Calculated properties

MgIr2O6 in P42/mnm / HSE06 / calculated band gap: 0.00 eV
Nb3C2 in R-3c, (0001) surface, 7.5 Å film / PBEsol / work function: 4.72 eV
TaWSiC3 in Cm, monoclinic / HSE06 / calculated band gap: 0.00 eV
CaCu3Ir4O12 in Im-3, Au substituting for Cu, 1 in 6 / r²SCAN+rVV10 (remark: doubtful: it includes the strain energy of another functional's geometry) / substitution energy: 1.65 eV